compound & space group & system & method & result \\
\hline
Li$_2$SbNbO$_6$ & R$\bar{3}$ & +2% strain applied along the [11$\bar{2}$0] axis & DFT-PBE & theoretical VBM–CBM gap 2.70 eV \\
K2ZrWO6 & P4/mmm & at 6 GPa & DFT-PBE & N(E) within ~0.2 eV of E$_F$ 0.097 states/eV per atom \\
HgGeSb$_2$ & R3m & - & DFT-PBEsol & lattice constant a 4.496 Å; lattice parameter c 21.69 Å; D$_{calc}$ 6.781 g/cc; average nearest-neighbor distance ⟨d$_{NN}$⟩ 2.687 Å; d$_{min}$(Sb–first shell) 2.628 Å; longest Sb–neighbour distance in the first coordination sphere 2.819 Å \\
WMo3Te8 & Pmm2 & - & DFT (LDA) & direction-averaged hole mass m$_h$ (harmonic mean) 1.336 m₀ \\